Computed values

crystal & system & functional & remark & clamped-film piezoelectric coefficient d$_{33}$,f along the film normal [pm/V] \\
\hline
polar orthorhombic (Pca21) ZrO$_{2}$ with Sn on 6.25% of the cation sites & (111) thin film under -2% epitaxial strain, equal biaxial, one Zr$_{30}$Sn$_{2}$O$_{64}$ SQS supercell, single-domain, Cartesian 1 along the longest lattice vector of the polar cell, 3 along +P with fluorite as the zero of polarization & r²SCAN & not checked against measurements & -3.91 \\
Cd-doped wurtzite ZnO with Cd on 8.33% of cation sites & (0001) film, equibiaxial strain +3%, one SQS realization (Zn$_{44}$Cd$_{4}$O$_{48}$), single polarization domain & r2SCAN+rVV10 & this method missed its lab check & 12.86 \\